First-principles data

## NbSiC2 (Pmn21), (100) surface, 9.5 Å film
HISS results
theoretical band gap: 0.00 eV

## Au$_{2}$Ag$_{3}$In$_{2}$ (No. 12)
PBEsol results
bulk modulus B$_{0}$: 107 GPa

## Au$_{5}$Ag$_{4}$ (No. 139), neutral Ag monovacancy (V$_{Ag}$), simulation box of 27 atoms
r2SCAN+SOC results
DOS near E$_{F}$ (about ±0.4 eV): 0.249 states/eV per atom

## Ba2TaN3 (C2/c)
r²SCAN results
E$_{f}$: -1.32 eV per atom

## MoCo2Al (Fm-3m), (110) surface, 4.1 Å film
r²SCAN results
nearest-neighbor distance averaged over all atoms: 2.383 Å
film thickness (nucleus to nucleus): 2.311 Å
minimum nearest-neighbour distance: 2.353 Å

## CsAgRuCl6 (P312)
PBEsol results
total magnetic moment per atom: 0.22 μB/atom

## ZrPt$_{4}$Pd(010) surface (No. 63), thickness t = 17.8 Å
r2SCAN+SOC results
DOS near E$_{F}$ (about ±0.2 eV): 0.697 states/eV per atom

## LiRuO$_{3}$ (No. 167)
PBEsol+DMFT results
largest long-lived d-shell local moment in the paramagnetic state: 0.808 μ_B
highest instantaneous on-site magnetic moment of the d electrons: 1.851 μ_B

## CaCo2Sb2 (I4/mmm)
optPBE-vdW results
theoretical band gap: 0.00 eV

## La$_{3}$In$_{2}$Ga(10$\bar{1}$0) surface (No. 164), thickness t = 18.8 Å
LDA results
DOS near E$_{F}$ (about ±0.2 eV): 0.713 states/eV per atom

## BaBF5 (Pmn21)
HSE06 results
V/N: 13.9 Å³/atom

## HgTl$_{2}$SnI$_{4}$(010) surface (No. 12), thickness t = 9.3 Å
HSE12s results
theoretical direct band gap: 2.804 eV